Computed values

* C3Ti2V2 in C2/m, monoclinic: DFT (r2SCAN) ε′(633 nm) 1.1, imaginary part of the dielectric constant at a wavelength of 633 nm 17
* AgBaBiCa in F-43m, cubic: r2SCAN+rVV10 CBM effective mass 0.14 m_e
* Na2ThPuF8 in I-4m2: hybrid DFT (HSE06) theoretical band gap E_g 0.80 eV
* FeGa2Hf3Ta3 in P-62m, hexagonal: DFT (r2SCAN) Ga 4s orbital occupancy per atom 1.1, occupied Ga 4s band center relative to the Fermi level -6.76 eV, Ga 4p orbital occupancy per atom 2.5, occupied Ga 4p band center relative to the Fermi level -2.53 eV